Calculated properties

* In2Se3 (Cc), temperature: 600, bands: hse06, carriers: holes, doping: 19: perturbation theory (r2SCAN) electronic permittivity, as AMSET was given it 7.0
* Cd4TeSeS2 (I-42m): perturbation theory (r2SCAN) electronic permittivity, as AMSET was given it 6.3
* SnBi₂Te₄ (R3̄m, no. 166): perturbation theory (r2SCAN) electronic permittivity, as AMSET was given it 29.2
* hexagonal antiperovskite BiBa₃N, temperature: 600, bands: hse06, carriers: holes, doping: 19: perturbation theory (r2SCAN) electronic permittivity, as AMSET was given it 9.6
* defect chalcopyrite zinc indium selenide: perturbation theory (r2SCAN) electronic permittivity, as AMSET was given it 6.9
* KP (P212121): perturbation theory (r2SCAN) electronic permittivity, as AMSET was given it 5.7
* Mg3CdO4 (Pmn21): perturbation theory (r2SCAN) electronic permittivity, as AMSET was given it 3.3
* Ta₈SrO₁₄ (Pbam, no. 55): perturbation theory (r2SCAN) electronic permittivity, as AMSET was given it 8.6
* potassium uranate (I4/mmm, no. 139): perturbation theory (r2SCAN) electronic permittivity, as AMSET was given it 3.6
* KNbSe2 (P63/mmc): perturbation theory (r2SCAN) electronic permittivity, as AMSET was given it 11.0
* Zn₃TeSe₂ (Cc, no. 9): perturbation theory (r2SCAN) electronic permittivity, as AMSET was given it 6.9
* Ac3InS6 (Cmc21): perturbation theory (r2SCAN) electronic permittivity, as AMSET was given it 5.2
* AsS2 (P21): perturbation theory (r2SCAN) electronic permittivity, as AMSET was given it 7.4
* lanthanum indate (P6₃cm, no. 185): perturbation theory (r2SCAN) electronic permittivity, as AMSET was given it 4.2
* AlGaSb₂ (I4̄2d, no. 122), temperature: 900, bands: hse06, carriers: electrons, doping: 19: perturbation theory (r2SCAN) electronic permittivity, as AMSET was given it 12.3
* Al₂Cu₂SeS₃ (C2, no. 5): perturbation theory (r2SCAN) electronic permittivity, as AMSET was given it 6.2
* GaInAsP (R3m, no. 160): perturbation theory (r2SCAN) electronic permittivity, as AMSET was given it 11.2
* chalcopyrite cadmium germanium phosphide (I4̄2d, no. 122): perturbation theory (r2SCAN) electronic permittivity, as AMSET was given it 10.8
* GaMg₂CuSe₄ (I4̄2m, no. 121): perturbation theory (r2SCAN) electronic permittivity, as AMSET was given it 6.1
* Ga₄GeSb₂Se (I4̄2m, no. 121): perturbation theory (r2SCAN) electronic permittivity, as AMSET was given it 14.4
* Sn₂InNa (P2₁2₁2₁, no. 19): perturbation theory (r2SCAN) electronic permittivity, as AMSET was given it 21.1
* GaCsS₂-mC16: perturbation theory (r2SCAN) electronic permittivity, as AMSET was given it 3.7
* Cd₃Te₂S (P3m1, no. 156): perturbation theory (r2SCAN) electronic permittivity, as AMSET was given it 7.2
* InAgTeSe (Cc, no. 9), temperature: 300, bands: hse06, carriers: holes, doping: 19: perturbation theory (r2SCAN) electronic permittivity, as AMSET was given it 9.2
* antiperovskite Mg₃SbN: perturbation theory (r2SCAN) electronic permittivity, as AMSET was given it 10.4
* ZrBiO₄ (P1̄, no. 2): perturbation theory (r2SCAN) electronic permittivity, as AMSET was given it 5.7
* Al₂MgSiN₄ (Pmn2₁, no. 31), temperature: 900, bands: hse06, carriers: holes, doping: 19: perturbation theory (r2SCAN) electronic permittivity, as AMSET was given it 4.1
* AgMg2GaS4 (I-42m): perturbation theory (r2SCAN) electronic permittivity, as AMSET was given it 4.8
* Zn₂SiS₄ (I4̄2m, no. 121): perturbation theory (r2SCAN) electronic permittivity, as AMSET was given it 5.1
* stannite Cu2ZnGeS4 (I-42m), temperature: 300, bands: hse06, carriers: electrons, doping: 19: perturbation theory (r2SCAN) electronic permittivity, as AMSET was given it 8.1
* sulvanite NbCu₃Te₄, temperature: 600, bands: hse06, carriers: holes, doping: 19: perturbation theory (r2SCAN) electronic permittivity, as AMSET was given it 9.0
* SrGeOSe₂ (P2₁2₁2₁, no. 19): perturbation theory (r2SCAN) electronic permittivity, as AMSET was given it 4.8